TaSi2 in P6_222, Sn substituting for Si at the (0001) stacking fault, R = 1/6[2-1-10] | PBEsol on r2SCAN geometries (remark: not checked against measurements) | segregation energy (on the site nearest the fault plane, negative if bound): -0.134 eV | segregation energy (on the lowest site near the fault, negative if bound): -0.295 eV